Within PBEsol, zinc chromite (I4_1/amd) (biaxially strained by +1.5% in the (001) plane) is found to have a net moment of 0.00 μB/atom.

Ag6InSn (P4/mmm) was studied in MACE-MPA-0 (machine-learned potential), where its volume equals 19.3 Å³/atom.

Within GFN1-xTB (tight binding), ordered W0.75Mo0.25Se2 (P-6m2) (biaxially strained by -0.5% in the (0001) plane) is found to have a hole mass (harmonic mean over directions) of 0.830 m_e, an energy relative to the unstrained cell of 0.538 meV/atom and a mean in-plane stress, positive in tension of -0.932 GPa.

Within PBE, GaAlNP (P3m1) (-2% biaxial strain in the (10-10) plane) is found to have a calculated band gap of 0.00 eV.

MnCoSn (P6_3/mmc) was studied in PBE, where its density of states within about 0.2 eV of the Fermi level equals 0.766 states/eV per atom, its spin polarisation near the Fermi level equals -19.03 % and its largest spin moment on one atom equals 2.946 μB.

Within PBEsol, In5GaSb6 (Pm) (uniaxial [010] strain of +1.2%) is found to have a lattice constant a of 7.845 Å, a lattice constant b of 4.639 Å, a lattice constant c of 11.15 Å, a density of 5.624 g/cm³, a mean distance to the nearest neighbour of 2.769 Å and a shortest distance from In to its first shell of neighbours of 2.802 Å.

palladium(II) selenide (P6_3mc) was studied in PBE, where its density of states within about 0.2 eV of the Fermi level equals 0.922 states/eV per atom, its mean Fermi velocity equals 3.959 10⁵ m/s and its energy relative to the P42/m structure equals 225.5 meV/atom.

Within PBEsol, NiPtCu (P3m1) is found to have a volume of 12.5 Å³/atom.

Within PBEsol, ordered Sn0.2Si0.8C (Cm) is found to have a volume of 11.3 Å³/atom.

Within PBEsol, AgAu6Al5 (P3m1) is found to have a volume of 16.6 Å³/atom.

Within PBE+D3(BJ), TaAsF (P3m1) (in the unit cell of TaPF) is found to have a density of states within about 0.2 eV of the Fermi level of 0.733 states/eV per atom and a mean Fermi velocity of 3.349 10⁵ m/s.

ordered PbS0.5Se0.5 (Pmm2) was studied in PBE, where its volume equals 28.7 Å³/atom.